Computed values

According to r²SCAN on r²SCAN+rVV10 geometries, the adsorbed product of the step GeH4 → GeH3* + H* on bare Cu(111) surface (coverage 1.14 per nm²) (remark: the product may have lower forms) has an adsorbate-modified work function of 4.67 eV.